DFT results

Re diffusion along the Σ = 5 symmetrical [001] tilt boundary on the (210) plane in body-centred cubic Mo was studied in r2SCAN (remark: this method missed its lab check; may depend on the cell's width), where its energy of the pair of substitutional Re and a vacancy on Mo sites above the most stable state of Re there equals 0.60 eV.